Formula, Symmetry, Functional, "Near-Fermi-level density of states (DOS, window half-width ≈ 0.2 eV) [states/eV per atom]"
Pt₂PdSe₆, "P3̄1m, trigonal", DFT (LDA), 0.289